Calculated properties

amorphous 1:1:2 indium-gallium-zinc oxide, O atom (bonded to 2 In, 1 Ga and 1 Zn at 1.85 to 2.30 Å), defect-free, quenched sample 2
functional: DFT (r2SCAN)
remark: such values missed their lab check; a learned potential made the glass
oxygen-17 quadrupolar coupling C_Q: -2.52 MHz
asymmetry parameter of the nuclear quadrupole interaction: 0.87

AlN (amorphous), reaction Al-N + HBr → Al-Br + H-N of one molecule with one Al-N bond, at one 2.06 Å bond picked as typical, with the attacked Al bonded to 4 N, and the leaving N to 5 Al at angles of 90°, 96°, 110° and 154° to the bond, in the product
functional: r²SCAN+rVV10
remark: a learned potential made the glass; other bonds change too; the molecule falls apart with no barrier; the attacked bond doesn't fully break
Bader effective charge of the Al being attacked: 2.39 e
Bader charge on the leaving N atom: -2.05 e
QTAIM charge of the molecule's Br atom: -0.86 e
Bader charge q(H) of the transferred atom: 0.38 e

bare Ru(0001), reaction [CH3S]* + Ru(tmm)(CO)3 → [CH3S]Ru(tmm)(CO)2* + CO (Ru(tmm)(CO)3 = tricarbonyl(trimethylenemethane)ruthenium) at a full inhibitor layer of methanethiol (bound by MeSH → CH3S* + ½ H2; 6.3 per nm²), 1.57 nm² cell
functional: r²SCAN+rVV10
remark: not checked against measurements
energy change of reaction from isolated reactants to adsorbed products: 1.14 eV

bcc Mo(110) / Al3-terminated C15 Al2La(111) junction, listed from the bottom up, matched at 12:3 surface cells, strained by up to 2.7%, close-packed rows parallel
functional: PBEsol + Landauer transport
remark: the same calculation in r2SCAN missed its lab check on sharp joins of pure metals; an idealized interface
specific resistance: 2.54 fΩ m²
average reflection probability R for electrons incident from the lower Mo side: 78.8 %
mean electron reflection probability for incidence from the upper Al2La: 48.2 %
Landauer G/A: 0.2497 ×10¹⁵ S/m²

Rh2 cluster adsorbed on clean TiC(100), unreacted with the surface
functional: DFT (PBEsol)
remark: the same calculation in r2SCAN+rVV10 missed its lab check
energy of the heaped or upright form less the flat-lying form: 3.58 eV

an O vacancy with 2 N in place of 2 O beside it near the interface of amorphous Al2O3 on amorphous InGaZnO4, 0.4 Å into the amorphous Al2O3 from interface 2
functional: HISS
remark: one site in one model; shallow levels aren't counted; a nearby site is lower; a lower state of another sort isn't counted; the defect moves or rebonds away from this site; includes a wider rearrangement of the stack
thermodynamically stable charge state with E_F at the valence band maximum of amorphous InGaZnO4: 4 e
equilibrium charge state at E_F = E_C in a-InGaZnO4: 0.00 e

gas-phase dissociative electron attachment e⁻ + SiMe2(OMe) → SiMe(OMe)⁻ + CH3
functional: CCSD(T)//ωB97X-D3(BJ)
remark: not checked against measurements
thermodynamic threshold energy at 0 K: 2.05 eV

gas-phase dissociative electron attachment e⁻ + AsH(NHMe)2 → AsH(NHMe) + NHMe⁻
functional: CCSD(T)//ωB97X-D3(BJ)
remark: not checked against measurements
thermodynamic threshold energy at 0 K: 2.21 eV

alpha-quartz SiO2(0001) bearing 9.7 geminal silanol groups per square nanometer, Cl atom (bonded to Al; accepting an H bond from O) of intact adsorbed AlMe2Cl, coverage 0.70 per nm²
functional: PBEsol ΔSCF on r²SCAN+rVV10 geometries
remark: its lab check passed, but had no case like this
Cl 2p3/2 core ionization energy (relative to the vacuum level of the surface with no adsorbate, calibrated using one experimental peak): 204.26 eV

zinc-blende ZnSe in F-43m, P on Zn's site
functional: r²SCAN with HSE06 band edges
remark: the host's gap may be too narrow
(+/2+) level relative to the valence band maximum: 0.36 eV
(+/2+) level's depth below the conduction band minimum: 2.06 eV
(0/+) level relative to the valence band maximum: 1.48 eV
(0/+) level's depth below the conduction band minimum: 0.95 eV
(-/0) level relative to the valence band maximum: 2.03 eV
(-/0) level's depth below the conduction band minimum: 0.40 eV
expt.: ZnSe (F-43m): defect level above the valence band = 600 meV (for P, acceptor, anion site), defect level above the valence band = 500 meV (for P, acceptor, deeper of two levels)

wurtzite GaN with Mg on 4.17% of the cation sites and Nb on 2.08% of the cation sites, stress-free, one quasi-random Ga45Mg2NbN48 cell, single domain
functional: r²SCAN+rVV10
remark: not checked against measurements
e33: 0.86 C/m²
e31: -0.44 C/m²
e15: -0.30 C/m²
clamped-film piezoelectric coefficient e31,f: -0.67 C/m²

reaction OH* → H* + O* on Si-terminated tetragonal MoSi2(112) precovered with 7.3 O per nm², 1.24 nm² cell
functional: RPBE//rev-vdW-DF2
remark: not checked against measurements; the surface itself rearranges; the layer rearranges into a lower form than its reference; the layer has a lower arrangement that the search missed; may include a further rebuilding of the surface
reaction energy for separately adsorbed reactants and products: -1.10 eV

Si-doped anatase TiO2 (3 Si replacing Ti per 8 f.u.), one quasi-random cell, stress-free, space group P2, the ideal anatase cell's axes a ≤ b
functional: r²SCAN+rVV10
remark: not checked against measurements; includes local shifts around the defects
average a-axis polar displacement of titanium atoms: 0.000 Å
average polar displacement of Ti along b: 0.000 Å
average polar displacement of Ti along c: 0.000 Å
polarization estimated from nominal ionic charges: 0.1 μC/cm²

reaction 1/2 [RuF5]2(g) + 3/4 Si3H8(g) → RuSi(s) + 5/4 SiF4(g) + 3 H2(g)
functional: optB88-vdW//rev-vdW-DF2
remark: this method missed its lab check, putting depositions too far uphill
reaction energy without zero-point or thermal corrections: -11.05 eV
reaction free energy at 200 °C with each gas at 1 bar: -12.61 eV
reaction free energy at 300 °C with each gas at 1 bar: -12.91 eV
reaction free energy at 400 °C with each gas at 1 bar: -13.20 eV

AlMe2Cl adsorbed on fluorinated α-Al2O3(0001), with 15.3 bridging F per nm², coverage 0.73 per nm², intact
functional: rev-vdW-DF2//r²SCAN+rVV10
remark: not checked against measurements
adsorption energy relative to half a free dimethylaluminium chloride molecule, [AlMe2Cl]2: 0.29 eV

MgSiO3 (amorphous), reaction Si-O + NH3 → Si-NH2 + H-O of one molecule with one Si-O bond, lowest found in a search over such bonds
functional: rev-vdW-DF2 on r²SCAN+rVV10 geometries
remark: the same calculation in r2SCAN+rVV10 missed its lab check on reaction energies; a learned potential made the glass; the search is unsure in glasses with a metal; the attacked bond doesn't fully break
energy of reaction from the separated gas molecule and glass, negative when energetically favored: 0.02 eV

amorphous InGaZnO4 of low density (5.53 g/cm³), Zn atom (bonded to 4 O at 1.97 to 2.10 Å), defect-free, quenched sample 8
functional: HSE06 on r²SCAN geometries
remark: such values missed their lab check; a learned potential made the glass
⁶⁷Zn quadrupole coupling C_Q (eQV_zz/h): 19.0 MHz

Ir(CH2CHCH2)3* + H* -> Ir(CH2CHCH2)2* + CH3CHCH2* on Al/Ir-terminated IrAl (110)
functional: harmonic transition-state theory on rev-vdW-DF2
remark: this method missed its lab check on barriers; only an estimate, as no saddle converged
log10 k_fwd (s⁻¹ per site, unit coverages) at 200 °C: 3.9
log10 k_fwd (s⁻¹ per site, unit coverages) at 300 °C: 5.5
log10 k_fwd (s⁻¹ per site, unit coverages) at 400 °C: 6.6

a-SiCN:H with 39 at.% H (modeled as Si36N22C28H54), reaction Si-C + H2 → Si-H + H-C of one molecule with one Si-C bond, at one 1.92 Å bond picked as typical, with the attacked Si bonded to 2 N and 2 C, and the leaving C to 4 Si at angles of 98°, 106° and 108° to the bond, with the molecule beside it, before it reacts
functional: r²SCAN+rVV10
remark: the glass is a bond-switching model
Bader effective charge of the Si being attacked: 2.90 e
Bader charge on the leaving C atom: -2.71 e
Bader charge q of the attacking H from the incoming molecule: 0.01 e
Bader charge q(H) of the transferred atom: -0.02 e

CuAu3 in Pm-3m, r2SCAN structure
functional: HSE06 + Boltzmann transport with a constant mean free path
remark: not checked against measurements
transverse orbital magnetoresistance Δρ/ρ at Bλ = 100 T nm (averaged over three axes): 2.9 %
transverse orbital magnetoresistance Δρ/ρ at Bλ = 1000 T nm (averaged over three axes): 55 %
relative resistivity change from orbital motion in a longitudinal magnetic field, averaged over three axes at Bℓ = 100 T nm: 0.59 %
relative resistivity change from orbital motion in a longitudinal magnetic field, averaged over three axes at Bℓ = 1000 T nm: 12 %

amorphous Ga-Zn oxide (Ga:Zn = 1:5), O atom (bonded to 4 Zn; 3.06 Å from the defect) at an O vacancy holding one H (charge +1; as H on metal; the missing O was bonded to 4 Zn; nearest metals Zn at 1.7 Å, Zn at 2.1 Å, Zn at 2.8 Å, Zn at 3.2 Å and Zn at 3.6 Å)
functional: LAK on r²SCAN geometries
remark: such values missed their lab check; a learned potential made the glass; includes a lasting rearrangement of the glass
oxygen-17 quadrupolar coupling C_Q: -2.90 MHz

reaction [Cu(H2O)4]⁺ + C4H4NO2⁻ ⇌ [Cu(C4H4NO2)(H2O)] + 3 H2O in aqueous solution, ligand, in any protonation state: succinimidate
functional: PBE0-D3(BJ)/SMD//B3LYP-D4 with 12 explicit outer waters
remark: the same calculation in ωB97M-V/SMD missed its lab check; the method's mean absolute error on like measurements is 2.2 log units; a structure keeps a stray imaginary mode
log10 of the association constant at 25 °C: 10.6

hydroxylated In2O3 (bixbyite) (111), 3.4 bridging OH/nm^2, reaction O-H* + InMe3 → O-InMe2* + CH4 (first ligand exchange), 1.78 nm² cell
functional: ωB97M-V//r²SCAN+rVV10
remark: r2SCAN+rVV10 missed its lab check on barriers
activation barrier relative to the adsorbed state: 1.05 eV
transition-state energy relative to the separated reactants: -0.51 eV
reverse reaction barrier measured from an intermediate: 1.50 eV
maximum uphill energy along the full pathway through desorption, from any state to any later one: 1.05 eV

Al + Te system (two neutral atoms in free space), lowest electronic state found, classical scattering by the repulsive part of the potential, by centre-of-mass energy
functional: scalar-relativistic ωB97M-V
remark: not checked against measurements
transport cross section at 100 eV: 4.01 Å²
transport cross section at 300 eV: 2.37 Å²
transport cross section at 1000 eV: 1.21 Å²
transport cross section at 3000 eV: 0.572 Å²